| crystal | system | functional | remark | result |
|---|---|---|---|---|
| AlSb (F-43m) with Sn on 1.56% of the Al sites (2.7×10²⁰ cm⁻³) | periodic array of neutral dopants, at the undoped r2SCAN+rVV10 lattice | r2SCAN | not checked against measurements | mean stress-free linear lattice strain 0.121 %; (Δa/a)/N_dopant 4.53 Å3; computed ΔEg from dopant-induced strain only 0.005 eV |
| carbon-doped InSb (F-43m) with a dopant concentration of 2.3×10²⁰ atoms/cm³ (1.56% of the antimony replaced) | periodically repeated neutral impurities, r2SCAN+rVV10 lattice of the pure host | r2SCAN | not checked against measurements | mean stress-free linear lattice strain -0.380 %; (Δa/a)/N_dopant -16.84 Å3; computed ΔEg from dopant-induced strain only 0.069 eV |
| tellurium-doped AlAs (F-43m) with a dopant concentration of 3.4×10²⁰ atoms/cm³ (1.56% of the arsenic replaced) | periodically repeated neutral dopants, lattice constants fixed at the undoped r2SCAN values | r2SCAN | not checked against measurements | mean stress-free linear lattice strain 0.099 %; (Δa/a)/N_dopant 2.89 Å3; computed ΔEg from dopant-induced strain only 0.004 eV |
| InAlP2 (P-4m2) with C on 6.25% of the Al sites (6.8×10²⁰ cm⁻³) | ordered alloy, periodic array of neutral dopants, at the undoped r2SCAN lattice, site symmetry m | r2SCAN | not checked against measurements; another form is close in energy, and other methods may prefer it | mean stress-free linear lattice strain -0.395 %; c-axis strain εc for an unconstrained cell -0.375 %; basal-plane strain upon cell relaxation -0.405 %; (Δa/a)/N_dopant -5.81 Å3; computed ΔEg from dopant-induced strain only -0.022 eV |
| oxygen-doped 2H-MoS2 (P63/mmc) at a doping level of 3.7×10²⁰ atoms/cm³ (1% S-site substitution) | layered bulk crystal, periodically repeated neutral dopants, lattice parameters fixed at the undoped r2SCAN+rVV10 values | r²SCAN+rVV10 | not checked against measurements | mean stress-free linear lattice strain -0.077 %; c-axis strain εc for an unconstrained cell 0.043 %; basal-plane strain upon cell relaxation -0.137 %; (Δa/a)/N_dopant -2.09 Å3; computed ΔEg from dopant-induced strain only 0.005 eV |
| P-4m2 InAlP2 doped with 1.4×10²¹ cm⁻³ Zn (12.5% of the In sites) | neutral dopants arranged periodically in an ordered alloy, cell fixed to the undoped r2SCAN cell | r2SCAN | not checked against measurements | mean stress-free linear lattice strain -0.501 %; c-axis strain εc for an unconstrained cell -0.134 %; basal-plane strain upon cell relaxation -0.685 %; (Δa/a)/N_dopant -3.68 Å3; computed ΔEg from dopant-induced strain only -0.045 eV |
| cubic ZnS (F-43m) containing 8.0×10²⁰ cm⁻³ substitutional Ga on Zn sites (3.12% site fraction) | periodically repeated neutral dopants, lattice constants fixed at the undoped r2SCAN values | r2SCAN | not checked against measurements | mean stress-free linear lattice strain 0.254 %; (Δa/a)/N_dopant 3.18 Å3; computed ΔEg from dopant-induced strain only -0.035 eV |
| oxygen-doped AlSb (F-43m) with a dopant concentration of 2.7×10²⁰ atoms/cm³ (1.56% of the antimony replaced) | neutral dopant in a periodic supercell, lattice parameters fixed at undoped r2SCAN+rVV10 values, 3m site symmetry | r2SCAN | not checked against measurements | mean stress-free linear lattice strain -0.327 %; (Δa/a)/N_dopant -12.22 Å3; computed ΔEg from dopant-induced strain only -0.013 eV |